Computed values

Q: What does B3LYP-D4/C-PCM with 12 explicit outer waters give for the [In(C2H4N4)(H2O)5]3+ cation in aqueous media (octahedral, singlet, ligand bound by 1 ring N, protonated at ring N; ligand, in any protonation state: 3-amino-1,2,4-triazole)?
A: The mean In–N_ring bond distance is 2.210 Å, the average In–O_w bond distance is 2.209 Å, the number of solute–outer water hydrogen bonds with the solute as donor is 11 and the hydrogen-bond number N_HB (donor: outer waters, acceptor: solute) is 2.